the gas-phase dissociative ionization e⁻ + PMe2(OiPr) → PMe(OiPr) + CH3⁺ + 2 e⁻ | B2GP-PLYP-D3(BJ)//ωB97X-D3(BJ) (remark: not checked against measurements) | thermodynamic threshold energy at 0 K 12.69 eV
gas-phase dissociative electron attachment e⁻ + HfCl4(NCMe) → HfCl3(NCMe)⁻ + Cl, NCMe: acetonitrile | r²SCAN-D4//ωB97X-D3(BJ) (remark: not checked against measurements) | thermodynamic threshold energy at 0 K 1.90 eV
gas-phase dissociative ionization e⁻ + AcOnBu → nBu + OAc⁺ (rearranged) + 2 e⁻, parent molecule: butyl acetate | CCSD(T)//ωB97X-D3(BJ) | thermodynamic threshold energy at 0 K 11.50 eV
the gas-phase dissociative electron attachment e⁻ + Zr(NMe2)3(OSiH3) → Zr(NMe2)2(OSiH3)⁻ + NMe2 | PBE0-D3(BJ)//ωB97X-D3(BJ) (remark: not checked against measurements) | thermodynamic threshold energy at 0 K 3.38 eV
gas-phase ion-pair formation e⁻ + WO2(NEt2)2 → WO2(NEt2)⁻ + NEt2⁺ (rearranged) + e⁻ | PBE0-D3(BJ)//ωB97X-D3(BJ) (remark: not checked against measurements) | thermodynamic threshold energy at 0 K 7.37 eV
gas-phase dissociative electron attachment e⁻ + Fe(acac)3 → Fe(acac)2 + acac⁻, acac: acetylacetonato | ωB97M-V//ωB97X-D3(BJ) (remark: not checked against measurements) | thermodynamic threshold energy at 0 K -0.64 eV
gas-phase dissociative ionization e⁻ + SiMe3(NHtBu) → SiMe3 + NHtBu⁺ (rearranged) + 2 e⁻ | CCSD(T)//ωB97X-D3(BJ) (remark: not checked against measurements) | thermodynamic threshold energy at 0 K 9.44 eV
gas-phase dissociative electron attachment e⁻ + SbCl3(NHMe2) → SbCl2(NHMe2) + Cl⁻ | ωB97M-V//ωB97X-D3(BJ) (remark: not checked against measurements) | thermodynamic threshold energy at 0 K -0.07 eV